PBE gives the niobium titanium oxide NbTi3O8 (No. 25) ((010) biaxial strain, ε_∥ = +2.4%, ε_⊥ = 0) (remark: doubtful) an electronic DOS in a window of about ±0.4 eV centered on the Fermi energy of 0.355 states/eV per atom.
PBE predicts that the tungsten chromium oxide W3CrO12 (No. 47) has an electronic DOS in a window of about ±0.4 eV centered on the Fermi energy of 0.359 states/eV per atom.
WC predicts that MoFeCo2P2 (P-62m) has an electronic DOS in a window of about ±0.4 eV centered on the Fermi energy of 0.783 states/eV per atom, a spin polarization near the Fermi level of -19.31 % and a largest on-site spin moment of 1.808 Bohr magnetons.
PBE+D3(BJ) predicts that TaNb3S4Se4 (P3m1) (+1.2% biaxial strain in the (0001) plane) (remark: doubtful: the average over energy may be far from the value at the Fermi level itself, and can even change the other way) has an electronic DOS in a window of about ±0.4 eV centered on the Fermi energy of 0.687 states/eV per atom.
PBE gives the niobium tungsten titanium oxide NbWTi2O8 (No. 10) (biaxially strained by -1% in the (010) plane) an electronic DOS in a window of about ±0.4 eV centered on the Fermi energy of 0.541 states/eV per atom, an E(ε) − E(0) of 3.065 meV per atom and a mean biaxial stress (tension positive) of -3.701 GPa.
PBEsol predicts that the manganese iron antimonide MnFeSb (No. 129) has an electronic DOS in a window of about ±0.4 eV centered on the Fermi energy of 0.837 states/eV per atom and a largest on-site spin moment of 3.049 Bohr magnetons.
LDA predicts that Zr3V2S2Se8 (P3m1) has an electronic DOS in a window of about ±0.4 eV centered on the Fermi energy of 0.472 states/eV per atom, a spin polarization near the Fermi level of 45.94 % and a largest on-site spin moment of 1.128 Bohr magnetons.
BLYP predicts that intermetallic Co5Ag6Ir (No. 156) has an electronic DOS in a window of about ±0.4 eV centered on the Fermi energy of 0.880 states/eV per atom, a spin polarization near the Fermi level of -53.88 % and a largest on-site spin moment of 1.786 Bohr magnetons.
PBEsol gives the zirconium molybdenum nitride ZrMo3N4 (No. 164) (P3m1 ordered phase, 12% dissimilar pairs) an electronic DOS in a window of about ±0.4 eV centered on the Fermi energy of 0.392 states/eV per atom and a configurational energy (P-3m1 ordering taken as zero) of 0.000 meV per atom.
LDA gives the lanthanum antimonide La5Sb3 (No. 193) (remark: doubtful) an electronic DOS in a window of about ±0.4 eV centered on the Fermi energy of 0.976 states/eV per atom.
PBE predicts that Ag2ZnGeH8 (P3m1) has an electronic DOS in a window of about ±0.4 eV centered on the Fermi energy of 0.110 states/eV per atom.
PBEsol predicts that TiNbSi4 (Pmma) (-1.5% biaxial strain in the (001) plane) has an electronic DOS in a window of about ±0.4 eV centered on the Fermi energy of 0.348 states/eV per atom, an E(ε) − E(0) of 8.046 meV per atom and a mean biaxial stress (tension positive) of -6.101 GPa.
PBEsol gives the calcium cadmium nickel oxide CaCdNi4O8 (No. 216) an electronic DOS in a window of about ±0.4 eV centered on the Fermi energy of 0.518 states/eV per atom, a spin polarization near the Fermi level of 73.93 % and a largest on-site spin moment of 0.715 Bohr magnetons.
PBEsol predicts that intermetallic OsFe2Pt (No. 123) has an electronic DOS in a window of about ±0.4 eV centered on the Fermi energy of 1.047 states/eV per atom and a largest on-site spin moment of 2.329 Bohr magnetons.
PBEsol predicts that Ni7Si4 (P-6m2) (-1.5% biaxial strain in the (0001) plane) has an electronic DOS in a window of about ±0.4 eV centered on the Fermi energy of 0.460 states/eV per atom, an E(ε) − E(0) of 8.009 meV per atom and a mean biaxial stress (tension positive) of -7.596 GPa.
LDA gives In3Al3N4Sb2 (P3m1) an electronic DOS in a window of about ±0.4 eV centered on the Fermi energy of 0.201 states/eV per atom.
r²SCAN gives the iridium ruthenium platinum silicide Ir2RuPtSi8 (No. 25) an electronic DOS in a window of about ±0.4 eV centered on the Fermi energy of 0.332 states/eV per atom.
PBEsol gives the niobium tungsten sulfide NbW3S8 (No. 187) (+2% [0001] uniaxial strain) an electronic DOS in a window of about ±0.4 eV centered on the Fermi energy of 0.188 states/eV per atom.
r²SCAN predicts that the tantalum niobium oxide TaNb3O8 (No. 65) (+1% [001] uniaxial strain) has an electronic DOS in a window of about ±0.4 eV centered on the Fermi energy of 0.322 states/eV per atom, an E(ε) − E(0) of 0.538 meV per atom and a stress along the uniaxial loading direction (positive for tension) of 1.755 GPa.
WC gives L12 ZnPt3 (No. 221) (at the lattice parameters of NiPt3) an electronic DOS in a window of about ±0.4 eV centered on the Fermi energy of 0.759 states/eV per atom.
PBEsol predicts that the chromium titanium ruthenium oxide CrTiRu2O8 (No. 10) (remark: doubtful) has an electronic DOS in a window of about ±0.4 eV centered on the Fermi energy of 0.676 states/eV per atom.
r²SCAN gives the indium silver oxide InAgO (No. 111) an electronic DOS in a window of about ±0.4 eV centered on the Fermi energy of 0.193 states/eV per atom.
LDA predicts that Hf3Nb3CrN7 (Cm) (+0.75% biaxial strain in the (010) plane) has an electronic DOS in a window of about ±0.4 eV centered on the Fermi energy of 0.346 states/eV per atom, an E(ε) − E(0) of 1.857 meV per atom and a mean biaxial stress (tension positive) of 3.889 GPa.
PBEsol predicts that the hafnium tantalum oxide HfTa3O8 (No. 47) (uniaxial [010] strain of -4.5%, laterally clamped) has an electronic DOS in a window of about ±0.4 eV centered on the Fermi energy of 0.381 states/eV per atom, an E(ε) − E(0) of 43.34 meV per atom and a stress along the uniaxial loading direction (positive for tension) of -27.30 GPa.
SCAN gives intermetallic AuSn2 (No. 61) (biaxially strained by +0.75% in the (001) plane) an electronic DOS in a window of about ±0.4 eV centered on the Fermi energy of 0.353 states/eV per atom.
PBEsol gives Ta5Ti2C6Si (No. 160) an electronic DOS in a window of about ±0.4 eV centered on the Fermi energy of 0.400 states/eV per atom.
PW91 gives Sc2NbVGa4Sb4 (C222) an electronic DOS in a window of about ±0.4 eV centered on the Fermi energy of 0.523 states/eV per atom.
r2SCAN+rVV10 gives Sn2GePb5 (P3m1) an electronic DOS in a window of about ±0.4 eV centered on the Fermi energy of 0.246 states/eV per atom.
PBE+D3(BJ) gives AsP2 (No. 11) an electronic DOS in a window of about ±0.4 eV centered on the Fermi energy of 0.328 states/eV per atom.
revTPSS gives the molybdenum rhenium sulfide Mo3ReS8 (No. 44) (under 2 GPa) an electronic DOS in a window of about ±0.4 eV centered on the Fermi energy of 0.238 states/eV per atom.
optB88-vdW gives intermetallic SrIrCd4 (No. 51) ((001) biaxial strain, ε_∥ = +3%, ε_⊥ = 0) an electronic DOS in a window of about ±0.4 eV centered on the Fermi energy of 0.455 states/eV per atom.
SCAN predicts that the cesium molybdenum fluoride CsMoF3 (No. 221) (remark: doubtful) has an electronic DOS in a window of about ±0.4 eV centered on the Fermi energy of 0.899 states/eV per atom.